Relaxed structures from a DFT study of these cases:
- an S vacancy with added Cl near the interface of amorphous Al2O3 on monolayer MoS2
- an S vacancy near the interface of amorphous Al2O3 on monolayer MoS2

They can include metastable forms and reference structures, such as a clean host or a free molecule. Learned potentials proposed many of the starting structures, and made any amorphous part.

A periodic cell (Al60ClH8Mo16O94S31, charge -3), relaxed in r2SCAN+rVV10:
210
Lattice="12.6898 0 0 0 10.9897 0 0 0 19.6064" pbc="T T T"
S 1.816 4.751 1.414
S 5.033 4.772 1.42
S 0.202 7.546 1.378
S 3.441 7.503 1.388
S 6.645 7.538 1.412
S 0.23 2.017 1.54
S 3.452 2.019 1.474
S 6.607 2.015 1.457
S 9.775 2.028 1.487
S 8.192 4.776 1.46
S 11.354 4.776 1.457
S 9.763 7.546 1.462
S 8.175 10.277 1.478
S 11.339 10.279 1.497
S 1.976 10.199 1.605
S 4.943 10.201 1.558
Mo 1.793 6.666 2.865
Mo 5.058 6.671 2.905
Mo 1.855 1.146 3.042
Mo 5.032 1.133 3.032
Mo 8.181 1.118 3.033
Mo 0.248 3.879 3.027
Mo 3.434 3.886 2.988
Mo 6.604 3.862 3.003
Mo 9.776 3.875 3.026
Mo 8.189 6.614 3.008
Mo 11.359 6.622 2.995
Mo 0.235 9.315 3.018
Mo 6.618 9.324 3.036
Mo 9.764 9.365 3.044
Mo 11.35 1.107 3.062
Mo 3.482 9.048 3.209
S 1.874 4.891 4.51
S 4.995 4.871 4.516
S 0.268 2.047 4.609
S 6.6 2.05 4.595
S 9.762 2.045 4.589
S 3.453 2.06 4.557
S 8.176 4.784 4.57
S 11.364 4.814 4.564
S 0.309 7.507 4.555
S 6.565 7.511 4.586
S 9.777 7.52 4.579
S 1.851 10.251 4.558
S 5.037 10.273 4.613
S 8.177 10.271 4.6
S 11.369 10.251 4.6
Cl 3.428 7.897 5.677
H 2.091 10.629 6.569
H 8.401 6.931 6.769
H 8.957 1.518 6.908
H 3.196 2.231 7.262
O 11.432 3.408 7.314
O 2.253 2.556 7.389
O 2.291 10.838 7.51
O 8.575 6.818 7.719
O 12.351 0.555 7.844
O 9.407 1.443 7.758
O 4.772 1.97 7.821
O 11.704 6.449 7.758
O 10.593 9.048 7.751
O 0.788 8.787 7.915
Al 11.16 1.893 8.029
O 6.737 4.47 8.055
O 3.963 4.732 8.073
O 1.128 5.24 8.095
Al 12.065 4.744 8.159
Al 10.289 7.433 8.206
Al 12.052 9.785 8.243
Al 1.332 1.241 8.265
Al 0.812 7.034 8.333
Al 5.336 3.528 8.402
Al 2.33 4.022 8.407
Al 2.552 9.273 8.431
O 4.612 9.829 8.449
O 2.737 7.465 8.522
Al 7.193 6.004 8.61
O 5.694 7.069 8.593
Al 5.237 0.533 8.686
Al 4.046 6.348 8.759
O 6.904 0.994 9.156
O 0.528 2.654 9.281
Al 8.652 1.337 9.4
Al 5.583 8.661 9.363
O 2.359 1.045 9.713
O 10.728 1.845 9.788
O 11.63 4.639 9.9
O 10.15 7.076 9.916
O 0.253 7.198 10.042
O 2.75 3.741 10.105
O 12.083 9.853 10.054
O 5.352 3.334 10.219
O 2.192 9.59 10.243
O 9.373 10.898 10.185
O 7.64 6.104 10.334
O 6.938 9.255 10.27
O 4.909 0.487 10.506
O 3.862 6.069 10.538
Al 1.754 2.424 10.64
O 8.083 2.476 10.663
Al 11.872 2.98 10.665
Al 11.575 6.22 10.747
Al 11.126 0.177 10.794
Al 3.177 0.061 10.931
Al 6.273 1.84 10.867
O 4.696 8.512 10.882
Al 0.624 8.742 10.908
Al 4.1 4.374 11.123
Al 8.267 9.984 11.137
Al 8.996 7.026 11.332
O 12.54 1.098 11.409
Al 3.489 7.472 11.607
O 0.625 3.227 11.842
Al 6.892 5.508 11.809
Al 5.669 9.865 11.758
O 9.231 8.714 11.866
O 7.101 0.083 12.028
O 2.621 1.596 12.136
Al 8.909 3.029 12.083
O 10.648 3.357 12.06
O 10.283 6.074 12.111
O 1.827 7.828 12.121
O 12.622 5.624 12.291
O 5.376 4.878 12.364
O 12.132 8.366 12.373
O 3.952 10.28 12.413
O 10.617 10.729 12.53
O 5.912 2.197 12.646
O 2.961 4.28 12.631
O 7.774 4.22 12.691
O 7.802 6.697 12.761
Al 0.75 1.531 12.879
Al 1.09 4.376 13.121
Al 11.021 4.796 13.097
Al 10.611 9.025 13.068
O 8.853 1.717 13.23
Al 0.538 7.091 13.15
O 6.259 8.935 13.198
O 4.09 7.062 13.272
Al 7.123 1.161 13.643
Al 10.359 0.977 13.727
Al 3.254 2.629 13.652
O 1.412 10.951 13.697
Al 6.105 3.725 13.756
Al 3.157 10.727 13.851
Al 3.53 5.501 13.988
O 12.038 1.482 14.11
Al 8.186 5.61 14.107
O 1.67 5.795 14.148
O 1.524 2.781 14.16
Al 4.969 8.295 14.183
O 12.256 4.269 14.345
O 9.705 4.666 14.323
O 9.517 8.541 14.496
O 3.776 1.181 14.642
O 4.348 3.808 14.565
O 12.205 7.072 14.699
O 6.915 2.519 14.849
O 6.631 5.16 14.803
Al 7.545 9.06 14.781
O 7.007 10.816 14.829
O 3.711 9.409 14.912
O 11.733 9.681 14.923
Al 0.311 10.859 15.065
O 9.821 0.37 15.244
Al 12.646 2.739 15.418
O 6.086 8.186 15.526
Al 0.106 5.555 15.701
O 3.825 5.931 15.717
O 8.524 6.453 15.731
Al 10.158 7.059 15.806
Al 12.608 8.289 16.019
Al 10.103 9.735 16.05
Al 9.945 4.263 16.066
O 1.238 9.501 16.063
O 0.575 1.18 16.251
O 10.856 2.742 16.272
Al 4.138 1.32 16.395
O 11.052 5.596 16.409
O 8.317 9.535 16.446
O 0.719 4.031 16.533
Al 4.316 4.338 16.465
Al 2.942 9.446 16.503
Al 7.034 2.657 16.618
Al 7.109 5.396 16.588
Al 9.899 1.319 16.727
O 1.048 6.883 16.674
Al 7.125 10.914 16.688
O 3.354 2.832 16.803
O 8.363 4.031 16.791
O 10.963 8.27 16.788
O 5.786 1.211 16.884
O 5.908 3.997 17.037
Al 2.765 6.564 17.016
O 3.057 0.098 17.186
O 8.203 1.353 17.17
Al 5.638 8.002 17.226
O 3.711 8.079 17.316
O 10.639 10.902 17.491
Al 2.019 3.656 17.64
Al 1.415 0.681 17.704
O 6.359 6.546 17.66
O 6.025 9.695 17.745
O 3.022 5.06 17.875
H 11.393 10.726 18.091
O 0.416 10.55 18.528
O 1.522 2.243 18.579
H 5.646 10.057 18.561
H 0.984 2.263 19.42
H 0.65 10.197 19.396

A periodic cell (Al60ClH8Mo16O94S31, charge -3), relaxed in r2SCAN+rVV10:
210
Lattice="12.6898 0 0 0 10.9897 0 0 0 19.6064" pbc="T T T"
S 2.051 4.456 1.423
S 5.254 4.477 1.42
S 3.679 7.222 1.356
S 6.869 7.243 1.423
S 0.45 7.252 1.397
S 5.276 9.995 1.418
S 3.666 1.723 1.465
S 6.846 1.745 1.471
S 10.014 1.747 1.507
S 8.428 4.492 1.48
S 11.596 4.486 1.48
S 10.001 7.255 1.477
S 2.091 9.969 1.453
S 8.436 9.998 1.482
S 11.555 9.992 1.513
S 0.464 1.728 1.577
Mo 2.069 6.342 2.868
Mo 5.256 6.358 2.919
Mo 3.729 9.008 2.925
Mo 2.101 0.801 3.035
Mo 5.255 0.816 3.013
Mo 8.416 0.831 3.046
Mo 3.657 3.579 2.992
Mo 6.827 3.582 3.017
Mo 10.012 3.59 3.048
Mo 8.421 6.33 3.021
Mo 11.603 6.337 3.008
Mo 0.481 9.04 3.006
Mo 6.839 9.065 3.007
Mo 11.581 0.814 3.084
Mo 0.498 3.591 3.051
Mo 10 9.073 3.059
S 2.13 4.599 4.532
S 5.21 4.566 4.528
S 0.588 7.221 4.542
S 2.146 9.867 4.522
S 0.521 1.734 4.619
S 3.678 1.744 4.562
S 6.812 1.752 4.591
S 9.997 1.759 4.61
S 8.403 4.503 4.589
S 11.61 4.534 4.577
S 6.775 7.24 4.559
S 10.013 7.234 4.596
S 5.227 9.919 4.556
S 8.397 9.981 4.6
S 11.616 9.954 4.611
Cl 3.866 7.188 6.25
H 2.011 10.657 6.594
H 8.328 6.968 6.772
H 8.861 1.575 6.927
H 3.146 2.309 7.289
O 11.377 3.486 7.318
O 2.196 2.64 7.383
O 2.21 10.911 7.513
O 8.53 6.867 7.716
O 10.518 9.115 7.735
O 12.272 0.632 7.84
O 9.331 1.537 7.766
O 4.72 2.043 7.808
O 11.649 6.523 7.766
O 0.712 8.878 7.918
Al 11.089 1.977 8.04
O 6.698 4.544 8.048
O 3.927 4.77 8.062
O 1.082 5.332 8.098
Al 12.021 4.821 8.169
Al 10.226 7.498 8.206
Al 11.966 9.863 8.25
Al 1.258 1.335 8.261
Al 5.291 3.606 8.399
Al 2.304 4.122 8.393
Al 3.992 6.51 8.442
Al 0.757 7.127 8.386
Al 2.451 9.388 8.537
O 4.522 9.915 8.473
Al 7.138 6.079 8.628
O 5.695 7.172 8.625
Al 5.168 0.616 8.702
O 2.607 7.6 8.728
O 6.839 1.078 9.159
O 0.436 2.719 9.281
Al 8.582 1.426 9.413
Al 5.505 8.737 9.389
O 2.314 1.155 9.693
O 10.64 1.929 9.792
O 11.564 4.715 9.903
O 10.072 7.151 9.916
O 2.669 3.84 10.097
O 0.139 7.3 10.062
O 11.988 9.932 10.057
O 5.291 3.411 10.212
O 9.295 10.979 10.189
O 7.596 6.165 10.348
O 6.855 9.353 10.289
O 2.068 9.752 10.305
O 3.871 6.153 10.435
O 4.842 0.59 10.513
Al 1.684 2.525 10.624
O 8.011 2.565 10.672
Al 11.795 3.053 10.671
Al 11.49 6.295 10.748
Al 11.04 0.258 10.799
Al 6.202 1.932 10.871
O 4.599 8.636 10.894
Al 0.539 8.835 10.934
Al 3.107 0.189 10.955
Al 4.043 4.497 11.066
Al 8.19 10.07 11.147
Al 8.921 7.105 11.333
O 12.447 1.184 11.414
Al 3.422 7.501 11.515
O 0.551 3.309 11.836
Al 6.811 5.6 11.811
Al 5.592 9.968 11.757
O 9.16 8.795 11.863
O 7.035 0.179 12.035
O 2.542 1.689 12.122
Al 8.836 3.122 12.089
O 10.575 3.446 12.062
O 10.212 6.166 12.122
O 1.765 7.874 12.084
O 12.547 5.705 12.292
O 5.301 4.957 12.362
O 12.079 8.471 12.4
O 3.902 10.411 12.426
O 10.535 10.81 12.536
O 5.838 2.285 12.649
O 2.89 4.375 12.611
O 7.701 4.312 12.698
O 7.725 6.788 12.767
Al 0.678 1.619 12.87
Al 1.026 4.462 13.109
Al 10.954 4.883 13.1
Al 0.481 7.17 13.143
Al 10.535 9.104 13.062
O 8.784 1.811 13.238
O 4.018 7.14 13.227
O 6.197 9.027 13.188
Al 7.051 1.25 13.639
Al 3.188 2.721 13.631
O 1.344 0.05 13.692
Al 10.288 1.064 13.727
Al 6.035 3.813 13.748
Al 3.087 10.812 13.857
Al 3.466 5.59 13.957
O 11.97 1.565 14.11
O 1.458 2.868 14.15
Al 8.115 5.694 14.105
O 1.599 5.88 14.147
Al 4.892 8.368 14.142
O 12.188 4.352 14.344
O 9.637 4.75 14.324
O 9.455 8.62 14.493
O 3.704 1.273 14.637
O 4.279 3.896 14.553
O 12.133 7.155 14.696
O 6.843 2.606 14.849
O 6.562 5.244 14.807
Al 7.462 9.143 14.761
O 6.932 10.903 14.824
O 3.641 9.481 14.899
O 11.666 9.771 14.938
Al 0.241 10.952 15.057
O 9.752 0.452 15.243
Al 12.58 2.828 15.409
O 6.008 8.252 15.496
Al 0.042 5.641 15.692
O 3.761 6.021 15.695
O 8.462 6.532 15.731
Al 10.098 7.14 15.793
Al 12.538 8.379 16.01
Al 10.031 9.813 16.044
Al 9.879 4.348 16.065
O 1.173 9.592 16.064
O 0.512 1.273 16.243
O 10.789 2.825 16.273
Al 4.079 1.41 16.381
Al 4.259 4.425 16.432
O 10.99 5.678 16.409
O 8.244 9.615 16.432
O 0.654 4.115 16.53
Al 2.881 9.526 16.489
Al 6.968 2.744 16.615
Al 7.047 5.483 16.585
Al 7.058 0.01 16.671
Al 9.831 1.401 16.722
O 0.981 6.972 16.667
O 3.298 2.922 16.789
O 8.298 4.115 16.797
O 10.894 8.35 16.788
O 5.722 1.298 16.887
O 5.841 4.085 17.035
Al 2.699 6.649 16.994
O 3.003 0.179 17.174
O 8.137 1.437 17.169
Al 5.566 8.077 17.192
O 3.642 8.161 17.312
O 10.558 10.983 17.499
Al 1.965 3.744 17.622
Al 1.365 0.766 17.678
O 6.296 6.636 17.657
O 5.953 9.772 17.707
O 2.954 5.153 17.864
H 11.334 10.816 18.073
H 5.596 10.119 18.539
O 0.35 10.66 18.516
O 1.496 2.322 18.566
H 0.595 10.234 19.343
H 1.032 2.297 19.441

A periodic cell (Al60ClH8Mo16O94S31, charge -4, net moment 1 μB), relaxed in r2SCAN+rVV10:
210
Lattice="12.6898 0 0 0 10.9897 0 0 0 19.6064" pbc="T T T"
S 3.638 7.263 1.346
S 2.018 4.484 1.405
S 5.226 4.52 1.416
S 0.406 7.301 1.393
S 6.828 7.299 1.43
S 5.283 10.063 1.385
S 3.643 1.76 1.454
S 6.827 1.798 1.467
S 9.993 1.8 1.507
S 8.395 4.546 1.484
S 11.563 4.534 1.478
S 9.961 7.304 1.48
S 2.079 9.993 1.46
S 11.536 10.04 1.512
S 8.426 10.054 1.471
S 0.442 1.764 1.575
Mo 2.017 6.366 2.845
Mo 5.195 6.394 2.921
Mo 3.784 9.063 2.895
Mo 2.081 0.836 3.026
Mo 5.239 0.858 3.004
Mo 8.398 0.881 3.042
Mo 0.471 3.628 3.045
Mo 3.632 3.614 2.98
Mo 6.798 3.628 3.018
Mo 9.983 3.64 3.049
Mo 8.38 6.383 3.024
Mo 11.567 6.383 3.009
Mo 0.448 9.076 3.007
Mo 6.819 9.148 2.994
Mo 11.557 0.859 3.085
Mo 9.979 9.13 3.059
S 3.655 1.781 4.548
S 2.105 4.638 4.519
S 5.172 4.606 4.53
S 0.56 7.255 4.534
S 2.158 9.892 4.495
S 0.504 1.772 4.614
S 6.79 1.795 4.589
S 9.973 1.809 4.61
S 8.369 4.555 4.588
S 11.585 4.578 4.573
S 6.726 7.302 4.554
S 9.975 7.287 4.596
S 5.222 9.968 4.572
S 8.377 10.036 4.597
S 11.598 10.002 4.614
Cl 3.797 7.234 6.315
H 2.067 10.646 6.588
H 8.335 6.969 6.774
H 8.886 1.525 6.92
H 3.144 2.3 7.268
O 11.389 3.467 7.338
O 2.202 2.629 7.393
O 2.226 10.89 7.522
O 8.535 6.86 7.72
O 9.342 1.507 7.769
O 4.733 2.031 7.829
O 11.662 6.508 7.788
O 10.529 9.101 7.765
O 12.288 0.613 7.858
O 0.731 8.856 7.941
Al 11.097 1.952 8.037
O 6.715 4.527 8.073
O 3.942 4.762 8.076
O 1.095 5.317 8.123
Al 12.033 4.805 8.175
Al 10.233 7.481 8.21
Al 1.275 1.315 8.265
Al 11.984 9.844 8.259
Al 5.303 3.594 8.407
Al 2.321 4.109 8.4
Al 3.994 6.505 8.45
Al 0.769 7.108 8.411
Al 2.466 9.368 8.548
O 4.53 9.899 8.496
Al 7.148 6.069 8.631
O 5.704 7.158 8.636
Al 5.179 0.6 8.708
O 2.611 7.583 8.815
O 6.852 1.053 9.173
O 0.453 2.699 9.297
Al 8.595 1.403 9.415
Al 5.517 8.721 9.402
O 2.333 1.143 9.701
O 10.651 1.908 9.795
O 11.576 4.695 9.914
O 10.075 7.127 9.923
O 2.685 3.827 10.107
O 0.14 7.284 10.083
O 12.001 9.915 10.071
O 5.307 3.394 10.225
O 9.306 10.959 10.201
O 6.869 9.331 10.305
O 2.076 9.746 10.323
O 7.603 6.152 10.357
O 4.858 0.575 10.526
O 3.905 6.13 10.458
Al 1.701 2.511 10.631
O 8.026 2.542 10.679
Al 11.81 3.031 10.673
Al 11.051 0.24 10.806
Al 11.494 6.274 10.754
Al 6.215 1.914 10.877
O 4.613 8.621 10.91
Al 0.552 8.82 10.945
Al 3.122 0.174 10.964
Al 4.06 4.476 11.079
Al 8.205 10.05 11.16
Al 8.93 7.086 11.342
O 12.452 1.168 11.426
Al 3.432 7.482 11.517
O 0.565 3.291 11.847
Al 6.82 5.58 11.818
Al 5.606 9.949 11.772
O 9.176 8.774 11.875
O 7.052 0.155 12.053
O 2.555 1.675 12.132
Al 8.85 3.102 12.095
O 10.588 3.426 12.069
O 10.222 6.146 12.132
O 1.777 7.853 12.094
O 12.556 5.686 12.304
O 5.315 4.932 12.381
O 12.095 8.457 12.417
O 3.917 10.4 12.439
O 10.544 10.793 12.546
O 2.902 4.356 12.623
O 5.856 2.264 12.658
O 7.717 4.293 12.701
O 7.734 6.768 12.775
Al 0.689 1.604 12.878
Al 1.037 4.444 13.12
Al 10.967 4.862 13.109
Al 10.55 9.088 13.078
O 8.798 1.794 13.247
O 4.03 7.123 13.236
Al 0.493 7.151 13.153
O 6.208 9.007 13.204
Al 3.198 2.704 13.646
O 1.355 0.034 13.697
Al 10.301 1.046 13.739
Al 7.066 1.23 13.652
Al 6.045 3.792 13.761
Al 3.099 10.796 13.868
Al 3.48 5.572 13.968
O 11.981 1.549 14.119
Al 8.129 5.672 14.111
O 1.469 2.85 14.161
O 1.611 5.861 14.155
Al 4.902 8.348 14.158
O 9.65 4.726 14.332
O 12.2 4.332 14.356
O 9.465 8.601 14.503
O 4.288 3.876 14.567
O 3.713 1.257 14.65
O 12.145 7.133 14.707
O 6.576 5.225 14.811
Al 7.47 9.127 14.777
O 6.943 10.885 14.839
O 6.858 2.588 14.858
O 3.653 9.466 14.908
O 11.675 9.753 14.943
Al 0.256 10.927 15.065
O 9.763 0.436 15.254
Al 12.595 2.806 15.425
O 6.015 8.243 15.514
Al 0.055 5.618 15.707
O 3.771 6.006 15.703
O 8.475 6.511 15.736
Al 10.11 7.121 15.803
Al 12.551 8.356 16.022
O 1.189 9.562 16.05
Al 9.889 4.327 16.076
Al 10.043 9.796 16.056
O 0.524 1.247 16.25
O 10.799 2.805 16.283
Al 4.083 1.392 16.4
O 11 5.657 16.417
O 8.257 9.597 16.442
O 0.669 4.095 16.544
Al 4.258 4.41 16.457
Al 2.891 9.509 16.5
Al 6.975 2.722 16.627
Al 7.054 5.46 16.591
Al 9.842 1.381 16.738
O 0.993 6.95 16.677
Al 7.065 10.978 16.693
O 3.302 2.902 16.807
O 8.306 4.094 16.801
O 10.906 8.331 16.795
O 5.73 1.28 16.891
O 5.848 4.064 17.036
Al 2.712 6.633 17.009
O 3.005 0.161 17.178
O 8.146 1.416 17.177
Al 5.577 8.063 17.215
O 3.654 8.144 17.317
O 10.575 10.962 17.503
Al 1.367 0.743 17.697
Al 1.971 3.724 17.658
O 6.302 6.613 17.654
O 5.966 9.755 17.731
O 2.974 5.131 17.863
H 11.341 10.786 18.089
O 0.364 10.6 18.497
O 1.481 2.296 18.575
H 5.667 10.071 18.603
H 0.601 10.225 19.356
H 1.032 2.266 19.467

A periodic cell (Al60ClH8Mo16O94S31, charge -3), relaxed in r2SCAN+rVV10:
210
Lattice="12.6898 0 0 0 10.9897 0 0 0 19.6064" pbc="T T T"
S 3.715 7.16 1.321
S 5.303 4.387 1.379
S 0.499 7.201 1.4
S 6.93 7.186 1.377
S 2.12 9.942 1.446
S 5.248 9.897 1.435
S 3.689 1.674 1.459
S 6.866 1.663 1.454
S 10.042 1.699 1.499
S 8.475 4.426 1.456
S 11.644 4.449 1.486
S 2.098 4.47 1.457
S 10.048 7.202 1.464
S 8.452 9.94 1.458
S 11.569 9.96 1.497
S 0.5 1.707 1.584
Mo 5.318 6.265 2.822
Mo 2.12 6.426 2.925
Mo 3.602 8.885 2.948
Mo 5.265 0.748 2.999
Mo 2.125 0.764 3.042
Mo 8.439 0.768 3.031
Mo 3.723 3.533 2.981
Mo 6.866 3.511 2.99
Mo 10.05 3.542 3.039
Mo 8.457 6.271 2.993
Mo 11.641 6.299 3.014
Mo 0.499 9.024 2.994
Mo 6.868 8.979 2.978
Mo 10.018 9.024 3.043
Mo 11.608 0.776 3.076
Mo 0.535 3.57 3.06
S 5.267 4.53 4.496
S 2.185 4.587 4.516
S 6.782 7.155 4.515
S 5.207 9.822 4.507
S 0.545 1.703 4.619
S 3.715 1.701 4.559
S 6.833 1.682 4.575
S 10.018 1.708 4.6
S 8.432 4.447 4.567
S 11.642 4.495 4.583
S 0.595 7.232 4.572
S 10.03 7.187 4.583
S 2.116 9.833 4.556
S 8.404 9.915 4.579
S 11.624 9.918 4.6
Cl 3.882 7.162 6.249
H 1.966 10.66 6.611
H 8.324 6.967 6.772
H 8.852 1.589 6.934
H 3.138 2.321 7.294
O 11.37 3.5 7.326
O 2.188 2.652 7.388
O 2.199 10.924 7.519
O 8.525 6.875 7.718
O 10.511 9.127 7.739
O 12.264 0.645 7.846
O 9.323 1.553 7.771
O 4.713 2.054 7.815
O 11.645 6.536 7.77
O 0.705 8.893 7.926
Al 11.081 1.99 8.046
O 6.692 4.555 8.058
O 3.921 4.778 8.073
O 1.077 5.344 8.102
Al 12.015 4.834 8.175
Al 10.22 7.51 8.209
Al 1.25 1.349 8.268
Al 11.958 9.876 8.257
Al 5.285 3.616 8.406
Al 2.297 4.132 8.402
Al 3.988 6.519 8.445
Al 0.753 7.14 8.391
Al 2.446 9.402 8.544
O 4.514 9.927 8.479
Al 7.132 6.09 8.632
O 5.69 7.184 8.634
Al 5.161 0.629 8.709
O 2.604 7.614 8.72
O 6.832 1.091 9.166
O 0.431 2.733 9.287
Al 8.575 1.44 9.419
Al 5.498 8.75 9.396
O 2.308 1.168 9.699
O 10.635 1.943 9.799
O 11.559 4.73 9.909
O 10.067 7.166 9.919
O 2.661 3.852 10.105
O 0.135 7.313 10.067
O 11.98 9.946 10.064
O 9.289 0.004 10.195
O 5.283 3.422 10.22
O 6.848 9.367 10.295
O 2.063 9.764 10.312
O 3.86 6.168 10.441
O 7.592 6.179 10.353
O 4.836 0.601 10.52
Al 1.676 2.537 10.633
O 8.005 2.579 10.679
Al 11.788 3.069 10.677
Al 11.035 0.273 10.806
Al 11.485 6.31 10.754
Al 6.195 1.946 10.879
O 4.593 8.649 10.902
Al 0.533 8.849 10.94
Al 3.101 0.202 10.963
Al 4.036 4.512 11.072
Al 8.184 10.085 11.152
Al 8.916 7.12 11.337
O 12.444 1.196 11.42
Al 3.416 7.516 11.524
O 0.544 3.323 11.844
Al 6.806 5.615 11.815
Al 5.585 9.983 11.764
O 9.154 8.809 11.868
O 7.029 0.194 12.042
O 2.535 1.703 12.13
Al 8.83 3.137 12.096
O 10.568 3.461 12.068
O 10.207 6.182 12.126
O 1.759 7.889 12.092
O 12.541 5.721 12.298
O 5.296 4.972 12.366
O 12.073 8.486 12.405
O 3.895 10.425 12.434
O 10.529 10.825 12.542
O 2.883 4.391 12.618
O 5.832 2.3 12.656
O 7.695 4.327 12.704
O 7.719 6.803 12.771
Al 0.672 1.634 12.878
Al 1.019 4.477 13.115
Al 10.948 4.899 13.105
Al 0.475 7.185 13.149
Al 10.528 9.118 13.066
O 8.779 1.826 13.244
O 4.013 7.155 13.234
O 6.191 9.043 13.195
Al 7.045 1.266 13.646
Al 3.183 2.737 13.638
O 1.338 0.066 13.702
Al 10.282 1.079 13.734
Al 6.029 3.829 13.754
Al 3.082 10.829 13.865
Al 3.459 5.606 13.964
O 11.964 1.58 14.117
Al 8.109 5.71 14.11
O 1.452 2.884 14.156
O 1.592 5.894 14.154
Al 4.886 8.384 14.15
O 12.181 4.368 14.35
O 9.631 4.767 14.329
O 9.45 8.635 14.498
O 3.699 1.289 14.644
O 4.273 3.913 14.559
O 12.129 7.172 14.702
O 6.555 5.261 14.812
Al 7.456 9.16 14.769
O 6.925 10.919 14.832
O 6.837 2.623 14.855
O 3.635 9.498 14.907
O 11.662 9.788 14.948
Al 0.237 10.969 15.067
O 9.746 0.468 15.25
Al 12.574 2.845 15.416
O 6.002 8.271 15.504
Al 0.037 5.658 15.697
O 3.755 6.039 15.701
O 8.455 6.55 15.737
Al 10.091 7.157 15.8
Al 12.533 8.396 16.016
Al 9.873 4.365 16.07
O 1.168 9.608 16.074
Al 10.027 9.83 16.051
O 0.507 1.291 16.252
O 10.783 2.842 16.278
Al 4.075 1.427 16.388
Al 4.254 4.443 16.439
O 10.984 5.695 16.414
O 8.239 9.631 16.438
O 0.649 4.133 16.536
Al 2.876 9.544 16.497
Al 6.963 2.76 16.621
Al 7.04 5.5 16.59
Al 7.052 0.026 16.681
Al 9.826 1.418 16.728
O 0.976 6.989 16.674
O 3.293 2.94 16.794
O 8.292 4.132 16.802
O 10.889 8.366 16.795
O 5.717 1.315 16.893
O 5.836 4.101 17.041
Al 2.694 6.666 17.001
O 2.998 0.198 17.181
O 8.132 1.453 17.175
Al 5.56 8.095 17.2
O 3.637 8.179 17.32
O 10.553 0.011 17.505
Al 1.961 3.764 17.627
Al 1.362 0.787 17.686
O 6.287 6.651 17.662
O 5.949 9.788 17.718
O 2.95 5.171 17.87
H 11.329 10.835 18.079
O 0.345 10.685 18.524
O 1.492 2.344 18.572
H 5.608 10.121 18.563
H 0.583 10.226 19.334
H 1.043 2.315 19.455
